Calculated properties

When the (110) surface of Ti3IrO [Cmcm] (8.6 Å film) is calculated with PBEsol (remark: doubtful: the cells may differ in a second way, such as a distortion that only some of them made, so their differences needn't come from the stated change), the surface energy γ is 2.25 J/m².
We ran MACE-MPA-0 (machine-learned potential) on Ba_{Rb} in RbK4CuO2Se [P4/mmm] (1/4 substitution) and found that its substitution energy is -0.95 eV.
We ran r2SCAN+SOC on the (100) surface of SrMgZnGe2 [I-4m2] (4.4 Å film) and found that its density of states within about 0.2 eV of the Fermi energy is 0.335 states/eV per atom.
We ran r2SCAN on Cd3Hg2SeTe4 [Imm2] and found that its mean atomic volume is 34.1 Å³/atom.